Computed values

[HSE06] near-interface Ga dangling bond with three N back-bonds at Si3N4 on both polar faces of Al0.25Ga0.75N, 0.6 Å from interface 1 on the Al0.25Ga0.75N side, metal-face Al0.25Ga0.75N(0001) in contact with Si3N4 (remark: one site in one model; shallow levels aren't counted; the defect moves or rebonds away from this site): stable charge state at the VBM of Al0.25Ga0.75N = 1 e, stable charge state for the Fermi level at the Al0.25Ga0.75N conduction band minimum = -1 e
[TASK] an N dangling bond (backed by three Al) with O in place of the N near the interface of Al2O3 on Al0.25Ga0.75N(0001), 1.3 Å into the Al0.25Ga0.75N from interface 2, the N face, (000-1), of Al0.25Ga0.75N against Al2O3 (remark: one site in one model; shallow levels aren't counted): stable charge state at the VBM of Al0.25Ga0.75N = 1 e, stable charge state for the Fermi level at the Al0.25Ga0.75N conduction band minimum = 0.00 e
[TASK] N DB with three Ga back bonds near the SiO2/Al0.25Ga0.75N interfaces on the polar faces, 1.1 Å from the SiO2/N-face Al0.25Ga0.75N(000-1) interface (interface 2), on the Al0.25Ga0.75N side (remark: one site in one model; shallow levels aren't counted; the defect moves or rebonds away from this site): stable charge state at the VBM of Al0.25Ga0.75N = 1 e, stable charge state for the Fermi level at the Al0.25Ga0.75N conduction band minimum = -1 e